DFT results

Task: estimate the r²SCAN shifted to the HSE06 gap result for orthorhombic Sr3CaCu4O8 [#47].
Answer: calculated onset energy in excess of the band gap Eg 0.56 eV, energy at which direct absorption first reaches 10 per micrometre 2.90 eV, direct contribution to the absorption coefficient at 589 nm 0.00 per μm and limiting efficiency of a 0.5-micrometre-thick solar cell based on the direct absorption spectrum 6.5 %

Q: What does r²SCAN+U give for monoclinic Sr2CePuO6 [#14]?
A: The average Bader volume of Sr is 17.2 Å3, the average Bader volume of Ce is 15.6 Å3, the average Bader volume of Pu is 16.1 Å3 and the average Bader volume of O is 15.4 Å3.

Task: estimate the r²SCAN+U result for stage-1 EuC6.
Answer: mean local plus induced spin moment per Eu atom 7.14 μB

Task: estimate the r2SCAN meta-GGA result for tetragonal SrAu2P [#119].
Answer: ε1 at 633 nm 9.3 and imaginary relative permittivity (2nk) at 633 nm 4.6

Task: estimate the r2SCAN meta-GGA result for cubic TaMn2 [#227].
Answer: maximum spin moment within an atomic sphere 2.27 μB and energy of the most stable non-altermagnetic spin configuration with respect to the most stable altermagnetic one -15 meV per magnetic atom

Task: estimate the r²SCAN+rVV10 result for monoclinic Au2P2Se6 [#12] (remark: metallic, and in good metals electrons carry most of the heat).
Answer: B/G 2.23, compressional wave velocity 2.54 km/s, sound velocity vT (shear mode) 1.35 km/s, average sound velocity 1.50 km/s, Debye temperature TD 154 K and minimum lattice contribution to the thermal conductivity 0.34 W/(m·K)

Task: estimate the r2SCAN meta-GGA result for tetragonal RhPt5Zn4 [#123].
Answer: calculated Eg (with SOC) 0.00 eV

Q: What does r2SCAN meta-GGA give for tetragonal Y2FeCoSi2 [#115]?
A: The yttrium 4d occupation number per atom is 2.2, the Y 4d-band center vs. EF (occupied states) is -2.17 eV, the iron 3d occupation number per atom is 7.0, the Fe 3d-band center vs. EF (occupied states) is -1.88 eV, the cobalt 3d occupation number per atom is 7.9 and the Co 3d-band center vs. EF (occupied states) is -2.17 eV.